orthorhombic Eu2SiN3 (Cmce); r2SCAN; magnetic moment: 2.2 μ_B/atom